{"compound": "MoTaN2 (11-20)", "space_group": "P3m1", "system": "7.7 Å thick", "method": "r²SCAN", "DOS near EF (about ±0.2 eV) [states/eV per atom]": 0.393}
{"compound": "ZnRu2Ge (1 1 0)", "space_group": "P4/mmm", "system": "8.4 Å thick", "method": "r²SCAN", "DOS near EF (about ±0.2 eV) [states/eV per atom]": 1.179}
{"compound": "hexagonal niobium disilicide (0001)", "system": "10.9 Å thick", "method": "r2SCAN+rVV10", "DOS near EF (about ±0.2 eV) [states/eV per atom]": 0.699}
{"compound": "SrHfSbBi", "space_group": "R3m", "method": "optB88-vdW", "DOS near EF (about ±0.2 eV) [states/eV per atom]": 0.226, "average Fermi velocity [10⁵ m/s]": 6.084}